Simulation summary

| compound | system | functional | remark | result |
|---|---|---|---|---|
| hydroxylated monoclinic HfO2(-111), with 2.3 terminal OH, 2.3 bridging OH and 2.3 H2O per nm² | N atom (in C4H13N2Si; bonded to 2 C and Si, and to Hf of the surface) of the adsorbed product of the step O-H* + SiH(NMe2)3 → O-SiH(NMe2)2* + HNMe2, coverage 0.76 per nm² | r2SCAN+rVV10 | the product may have lower forms | bond length N-C 1.48 Å; bond length N-Si 1.80 Å; bond length N-Hf (to the surface) 2.45 Å; height above the adsorbate-free surface's top heavy atom 0.5 Å |
| hydroxylated anatase TiO2(001) surface (4.7 terminal OH/nm²) | N atom (bonded to 2 C and Hf, and to Ti of the surface) of intact adsorbed HfCp(NMe2)3, coverage 0.78 per nm² | r2SCAN+rVV10 | the real surface's full reconstruction is left out; at best metastable, as a reacted form is lower | bond length N-C 1.48 Å; bond length N-Hf 2.21 Å; bond length N-Ti (to the surface) 2.24 Å; height above the adsorbate-free surface's top heavy atom 0.7 Å |